Computed values

According to r2SCAN, Ta<sub>5</sub>Ag<sub>3</sub> (C2/m, No. 12) (remark: doubtful: the result may have an error that comes from the set-up or the analysis) has a mean first-shell distance at the Ta site of 3.014 angstrom.